DFT results

Task: estimate the SevenNet-l3i5 (machine-learned potential) result for Nb4Ta2C3 (No. 164).
Answer: C44 66.67 GPa and Voigt-Reuss-Hill Poisson ratio ν_VRH 0.326

Task: estimate the PBE+D3(BJ) result for Nb substituting for Mo (site 2 of 2) in Mo3VS8 (Imm2) (1 in 6).
Answer: substitution energy -0.36 eV

Q: What does PBE+D2 give for the (110) surface plane of zinc-blende InSb (11.4 Å film)?
A: The E_vac − E_CBM is 3.90 eV.
As measured, it has an electron affinity of 4.59 eV (single crystal, (110) face, photoelectric threshold minus gap).

Q: What does r²SCAN give for the (100) surface plane of WGeSn (No. 12) (8.6 Å film) (remark: doubtful: it includes the strain energy of another functional's geometry)?
A: The specific surface energy is 1.10 J m⁻².

Q: What does LDA give for the (001) surface of orthorhombic MnP (Pnma) (11.7 Å film)?
A: The magnetization M is 0.77 μ_B/atom.

Q: What does LDA give for the (010) surface of AgCu2Sn (P21/m) (8.7 Å film)?
A: The E_vac − E_F is 4.85 eV.

Task: estimate the PBE result for the (11-20) surface plane of ordered SrClBr0.5I0.5 (No. 160) (7.2 Å film).
Answer: ionization potential 5.78 eV

Task: estimate the optB86b-vdW result for ordered In0.5Al0.5P0.5As0.5 (No. 156).
Answer: volume per atom 24.5 Å³ per atom

Task: estimate the revPBE+D3 result for the (11-20) surface plane of Ga2InSb3 (No. 156) (6.6 Å film).
Answer: E_vac − E_CBM 4.27 eV

Task: estimate the HSE06 result for InScSi2O7 (No. 5).
Answer: theoretical energy band gap 5.26 eV

Q: What does PBE give for ordered AlTa0.5Nb0.5O4 (No. 8)?
A: The theoretical energy band gap is 3.20 eV.

Task: estimate the HSE06@PBE result for a (0001) film of Ge3N4 (about 8 Å thick, with P for the outermost N).
Answer: ionization potential 6.59 eV